Simulation summary

We ran vdW-DF2 on NbCoAs (space group Pnma) and found that its calculated band-gap energy is 0.00 eV.
When Na3LaCl6(11-20) (space group R-3) (film thickness 7.0 Å) is calculated with DFT-HSE06, the electron affinity χ is 1.70 eV.
We ran DFT-PBEsol on a neutral copper antisite on the scandium site (CuSc) in ScCoCuIn (space group F-43m) (supercell size: 32 atoms) (remark: doubtful) and found that its density of states within about 0.4 eV of the Fermi energy is 0.708 states/eV per atom, its near-EF spin polarization is -4.91 %, its net μ_spin per cell is 0.796 Bohr magnetons and its largest atomic spin magnetic moment is 0.748 Bohr magnetons.
We ran HSEsol on the (110) surface of V5Cr4 (space group I4/mmm) (18.4 Å film) (remark: doubtful: it includes the strain energy of another functional's geometry) and found that its γ_surf is 3.30 J/m².
We ran r2SCAN+SOC on RuNiGaAl (space group Pmmm) and found that its density of states within about 0.4 eV of the Fermi energy is 0.300 states/eV per atom.
When WSi2C3 (space group I-4m2) is calculated with DFT-PBEsol, the E_f is 0.25 eV per atom.
When Al substituting for Si (site 4 of 5) in Sn5Ge2Si5 (space group Pm) (10% Al) is calculated with DFT-PBEsol, the density of states within about 0.4 eV of the Fermi energy is 0.170 states/eV per atom.
We ran WC on a thallium atom occupying a tin lattice site (TlSn) (site 2 of 3) in ordered Sn0.5Ge0.5Te (space group C2) (1 of 9 replaced) and found that its calculated HOMO-LUMO gap is 0.000 eV.
When the (100) surface of Ca2Cu3O5 (space group Cmmm) (5.8 Å film) is calculated with DFT-r2SCAN, the density of states within about 0.2 eV of the Fermi energy is 0.360 states/eV per atom.
When Ba3Ca3AsP5 (space group R3) is calculated with DFT-HSE06, the calculated band-gap energy is 0.87 eV.
When Ge substituting for As (next to 3 Ga and 1 In) in In3Ga4As2Sb5 (space group P1) (1 in 4) is calculated with N12 (remark: doubtful), the substitution energy E_sub is 0.80 eV.
We ran DFT (LDA) on ZrPbO4 (space group I41md) and found that its calculated minimum direct energy gap is 0.904 eV.